First-principles data

With r²SCAN, we obtain for the rutile-type ZrO2(100) surface (12.3 Å thick) (remark: doubtful: it includes the strain energy of another functional's geometry) a surface energy γ of 1.3 J m⁻². Experimentally, ZrO2 (amorphous) has a mean surface energy of 0.7 J/m² (surface enthalpy, derived from experimental data).

Calculations on the neutral Se vacancy (V_{Se}) (next to 1 Bi and 2 In) in a sheet of bismuth indium selenide (BiInSe3) (cell size N_atoms = 20) with PBE+D3(BJ) (remark: doubtful) yield a net spin magnetisation per cell of 0.222 Bohr magnetons and a maximum local spin moment of 0.137 Bohr magnetons.

Calculations on the (110) surface of KNaH2 (space group P4/mmm) (15.4 Å film) with PBEsol yield an IP of 3.6 eV.

Calculations on a sheet of hafnium titanium sulfide (HfTiS4) (space group P2/m) (1 ML) with PBEsol yield an IP of 6.2 eV.

With PBE, we obtain for the Ge1 O4 Sn1(100) surface (space group P-421m) (4.6 Å thick) a conduction band minimum below the vacuum level of 5.8 eV.

With PBEsol, we obtain for the neutral H vacancy (V_{H}) (site 2 of 2) in H6 La1 O6 Y1 (space group P-6) (cell size N_atoms = 28) a net spin magnetisation per cell of 1 Bohr magnetons and a maximum local spin moment of 0.632 Bohr magnetons.

Calculations on the Rh-Co-Al compound RhCoAl2 (space group P4/mmm) with WC yield a density of states within about 0.2 eV of the Fermi energy of 0.352 states/eV per atom, an average electron speed at the Fermi level of 3.621 10⁵ m/s, a spin polarization ratio near the Fermi energy of 26.78 % and a maximum local spin moment of 0.281 Bohr magnetons.

Calculations on a (110) slab of Ti-Ag compound TiAg (space group P4/nmm) (8.0 Å thick) with SevenNet-l3i5 (machine-learned potential) yield a surface energy γ of 1.2 J m⁻².

With revPBE, we obtain for beta-FeB (space group Pnma) a computed band gap Eg of 0.0 eV. As measured, it has a band gap of 0 eV (a metal, no gap).

With PET-OMat-S (machine-learned potential), we obtain for Mg3Cd2BeZn2S8 (space group Cmm2) a Hill shear modulus of 24.66 GPa, an isotropic Young's modulus in the Voigt–Reuss–Hill (VRH) scheme of 65.20 GPa, a Γ-point frequency of the computational cell's topmost phonon branch of 489.2 cm^-1, an energy of mixing ΔE_mix (reference states: Mg3Cd2Zn3S8 and Mg3Cd2Be3S8, both in space group Cmm2) of -5.547 meV per atom, a VRH Poisson's ratio of 0.322 and a polycrystalline longitudinal elastic wave velocity vl of 5.330 km s⁻¹.

Calculations on the neutral Cu interstitial (Cu_{i}) in C2 Si1 W1 (space group P63mc) (vs. pure elements, 32 atoms/cell) with PET-OMat-S (machine-learned potential) yield an E_form of 1.5 eV.

With PBE, we obtain for the Ca-Eu compound CaEu (space group P-6m2) (remark: without LO-TO splitting) a maximum zone-center phonon frequency (no LO-TO splitting) of 123 cm^-1.